DFT results

the orthorhombic CuSe2(010)/tetragonal SnO2(101) interface was studied in r²SCAN+rVV10 with HSE06 band edges (remark: this method failed a lab check: a barrier's change between two metals on one substrate), where its barrier height ΦBn equals 0.0748 eV and its barrier height ΦBp equals 2.78 eV.

Within r²SCAN+rVV10, hexagonal MoSe2(0001)/hexagonal ZnO(0001)A is found to have a work of interfacial separation of 0.584 J m-2, a closest atomic contact across the interface of 2.74 Å and an interface dipole (ID) of -0.510 eV.

rhombohedral Sb(0001)/fcc Cu(111), lattice match 2 was studied in r²SCAN+rVV10, where its work of interfacial separation equals 1.37 J m-2, its closest atomic contact across the interface equals 2.47 Å and its contact potential difference Φ(Sb) − Φ(Cu) equals -0.551 eV.

I4/mmm In(101) on Pna21 BiInO3(100) was studied in r²SCAN+rVV10, where its closest atomic contact across the interface equals 2.16 Å and its interface dipole (ID) equals -0.270 eV.

Within r²SCAN+rVV10, cubic YPt3(111)/tetragonal KAlF4(102) (remark: this method failed a lab check: work of separation) is found to have a work of interfacial separation of 0.531 J m-2.

Within r²SCAN, hydrogen in copper at 550 K is found to have a segregation free energy at grain boundaries (ΔF_seg) of -0.215 eV, a minimum segregation energy of -0.298 eV and a solute relaxation volume of 2.89 Å³.

Within r²SCAN+rVV10, Mo0.25W0.75Te2 on HfNBr is found to have an interlayer binding energy of 15.2 meV Å⁻², an interlayer distance d of 3.68 Å and an interfacial dipole shift of 0.105 eV.

Within HSE06 + spin-orbit coupling, a CdS/HgxCd1−xS (x = 0.1875) heterostructure, pseudomorphic on InP(001) is found to have a CBM of Hg0.1875Cd0.8125S relative to CdS of -0.242 eV, a VBM of CdS relative to Hg0.1875Cd0.8125S of -0.123 eV, a theoretical band gap of CdS of 2.09 eV and a theoretical band gap of Hg0.1875Cd0.8125S of 1.73 eV.

Pnma SrY2O4(001) on Fm-3m SrF2(111) was studied in r²SCAN+rVV10, where its work of interfacial separation equals 0.844 J m-2, its closest atomic contact across the interface equals 2.39 Å and its interface dipole (ID) equals 0.0568 eV.

LiTaO3(11−20) covered by Co(0001) was studied in r²SCAN+rVV10, where its equilibrium interfacial distance d0 equals 1.51 Å.

hexagonal MoSe2(0001) with a cubic CaS(100) overlayer was studied in r²SCAN+rVV10 with HSE06 band edges, where its VBM of CaS relative to MoSe2 equals -0.105 eV and its CBM of CaS relative to MoSe2 equals 1.89 eV.

Within r²SCAN+rVV10 with HSE06 band edges, CuZn(110) on PbWO4(001) (scheelite structure) is found to have a barrier height ΦBn of 1.24 eV.